PBEsol on r²SCAN+rVV10 geometries run on free-standing Hf0.5Zr0.5O2 slab (parent phase: polar orthorhombic Pca21, orientation: (001), cation layers: 6), polar along c, Hf and Zr alternating plane by plane, 1×2 supercell, 2 OH⁻ added to the positive end and 2 H⁺ added to the negative end of the polarization, 2 Ga replacing Hf and 1 missing O per 53 Å² cell, dopants placed in the outermost cation layer at the positive end (remark: the same calculation in r2SCAN+rVV10 missed its lab check; the doped film is only metastable with the dopants in the middle; includes a lasting rearrangement of the host with the dopants in the middle; includes a rearrangement of a face with the dopants in the middle) finished: E(Ga at site) − E(Ga at mid-film), negative if favorable = -0.528 eV per Ga